Simulation summary

PBE run on LuScO₃ [P3̄m1] finished: formation energy from the elements = -3.51 eV atom⁻¹